monoclinic KLiCdO2 (C2/m) by r²SCAN => mass density 4.15 g/cc, cohesive energy 3.33 eV/atom
LuAP perovskite, (100)-oriented surface by r²SCAN => surface energy per unit area 1.75 J m⁻²
orthorhombic titanium monoselenide (Pnma) by r²SCAN => shear modulus G 68 GPa, Young's modulus E 168 GPa
Rb3AlO3 (C2/m) by r²SCAN => magnetic moment per atom 0.00 μB per atom
monoclinic Ca2Ni3O8 (C2/m) by r²SCAN+U => compression modulus 147 GPa
MnGe (P63/mmc) by r²SCAN => magnetic moment per atom 1.53 μB per atom [measured: MnGe (B20, P213): saturation moment per atom = 0.95 μB (in a saturating field, 5 K, approximate; field-induced technical saturation above about 13 T, helimagnet, magnetization curves)]
monoclinic LaBi2O4Cl (P2_1/c) by r²SCAN => r2SCAN-calculated ε_inf 4.79
BiCuOS (P4/nmm), (102) surface by r²SCAN => surface energy per unit area 0.53 J m⁻²